Computed values

## α-Al₂O₃ (R3̄c), zinc substituting for aluminum next to yttrium substituting for aluminum (Zn_{Al}–Y_{Al}), charge +2, spin 3/2, about C1 symmetry, nucleus: Zn with 4 O at 1.88 to 2.05 Å, part of the defect, 2.49 Å from the atom with the most spin
DD-PBE0 on HSE06 geometries results
remark: the ground state is unsure
⁶⁷Zn quadrupolar coupling constant C_Q: 35.0 MHz
net spin within the atom's Voronoi cell: 0.014 electrons

## the reaction RuF5(g) + 4 AlH(CH3)2(g) → RuAl(s) + 2 Al(CH3)2F(g) + AlF3(g) + 4 CH4(g)
rev-vdW-DF2 results
remark: this method missed its lab check, putting depositions too far uphill
electronic energy change of the reaction, ΔE: -16.73 eV
reaction free energy at 200 °C with each gas at 1 bar: -16.75 eV
reaction free energy at 300 °C with each gas at 1 bar: -16.84 eV
reaction free energy at 400 °C with each gas at 1 bar: -16.92 eV

## amorphous phase of Al₃O₃N, one N2 molecule, at rest in the deepest energy well of a single cell, centered 1.58 Å from the closest atom of the undisturbed matrix, with a closest contact of 2.13 Å between N and Al
r2SCAN+rVV10 results
remark: a learned potential made the glass; bonds of the glass change; for the intact gas, which may also react with the glass
net AIM charge on the molecule: -0.19 e
length of the intramolecular bond (r_intra): 1.112 angstrom
maximum displacement magnitude among the glass matrix atoms: 1.42 angstrom
energy cost of deforming the glass: 0.86 eV
residual strain energy after gas removal: 0.47 eV

## 3C-SiC (F4̄3m), fluorine substituting for carbon (F_{C}), spin state with total moment 1 μB for defect charge +2 and 0 μB for defect charge +1
HSE results
remark: such energies were too low in their lab check
vertical emission energy for radiative electron capture at charge state +2: 0.56 eV
vertical excitation energy from the defect level to the CBM, initial charge state +1: 2.06 eV
classical (Franck-Condon) emission energy for radiative hole capture at charge +1: 0.17 eV
vertical optical transition energy for hole ionization at q = +2: 1.66 eV